DFT results

With hybrid DFT (HSE06), we obtain for CrPt4Zn [P4/mmm] (remark: not the ground state; doubtful) a shear modulus (Hill average) of 85.36 GPa, a Young's modulus (Hill average) of 226.2 GPa, an elastic constant C11 of 399.1 GPa, an elastic constant C12 of 91.62 GPa, an elastic constant C13 of 163.1 GPa and an elastic constant C33 of 302.6 GPa.

With vdW-DF-cx, we obtain for Rh₃Ni₇ [C2/m] ((100) biaxial strain, ε = +2%) a net moment of 0.64 μB per atom.

Calculations on Zn₂Sb₂O₇ [C2/m] (+1.2% [001] uniaxial strain) with AK13 yield a hole mass (harmonic mean over directions) of 3.333 m_e.

With RPA@r2SCAN, we obtain for Ag2C2N2SeS [Pm] (remark: doubtful: it includes the strain energy of another functional's geometry) an energy of formation of 0.31 eV per atom.